Computed values

- K3LiPb2O6 (C2/m): r2SCAN+rVV10 G 40.4 GPa, elastic modulus 104 GPa
- V3Mo2B6 (#65): DFT (r2SCAN) G 223 GPa, elastic modulus 539 GPa
- CsCl-type LaZn (#221): DFT (PBE) G 26 GPa, elastic modulus 66 GPa
- KIrPtSb2 (P4/nmm): DFT (r2SCAN) G 13 GPa, elastic modulus 35 GPa
- Ni5Al3Si2 (#123): DFT (PBE) G 62.8 GPa, elastic modulus 168 GPa
- K2Tl8Se5 (C2): r2SCAN+rVV10 G 8 GPa, elastic modulus 22 GPa
- MgTiCo4B4 (P4/mmm): DFT (r2SCAN) G 132 GPa, elastic modulus 329 GPa
- Li4YbAs2 (#166): r2SCAN+rVV10 G 38.9 GPa, elastic modulus 90 GPa